Simulation summary

* SrTh2H6 (0001) surface [P-3m1]: r2SCAN surface energy σ 0.77 J m-2
* BaNi2Cl6 [P-1]: r2SCAN+U (remark: the magnetic order is undecided) max. atomic moment 1.68 μB, saturation magnetization 0.00 T, FM stabilisation energy against the most favourable competing order 0.0 meV per magnetic atom
* Ag2S2O5 [C2]: r2SCAN+rVV10 magnetization M 0.00 μB per atom
* Ir2MoO7 [P21]: r2SCAN+rVV10 calculated density 8.97 g cm⁻³, formation energy with respect to competing phases 29 meV/atom, energy of cohesion 5.51 eV/atom, density of states at the Fermi level 0.31 per eV per atom
* Tl3LuCd4Zn6Mn2Sc2S18 [P-3m1]: PBEsol, on the structure from r2SCAN, of the electrons alone, at long wavelengths PBEsol refractive index 2.696, PBEsol-calculated refractive-index anisotropy Δn 0.024
* BaBiVO5 [P1]: r2SCAN+rVV10 calculated direct gap Eg^dir 3.14 eV
* Ru2FeAl [Fm-3m]: r2SCAN bulk modulus K 232 GPa
* Mn2Rh2S5 [R3m]: r2SCAN+rVV10 atomic volume 17.4 Å³ per atom
* Cu2MgGeSe4 [Pc]: r2SCAN+rVV10 calculated density 5.01 g cm⁻³, formation energy with respect to competing phases 32 meV/atom, energy of cohesion 3.68 eV/atom
* Ni2GaAlS5 [Pmma]: r2SCAN+rVV10 magnetization M 0.00 μB per atom
* CuFe2O2F4 (105) surface [P42/mnm]: r2SCAN+rVV10 surface energy σ 1.02 J m-2
* MgScSbO5 [P21/c]: r2SCAN+rVV10 enthalpy of formation -2.73 eV/atom